DFT results

Fe3Co2Ni (Cmmm), +2% isotropic strain within the (001) plane by EAM (force field) (remark: doubtful: it relaxed to a cell whose proportions differ from the given one's by over 8%) → total energy per atom referenced to zero strain 2.935 meV atom⁻¹, mean in-plane normal stress in the tension-positive convention 2.147 GPa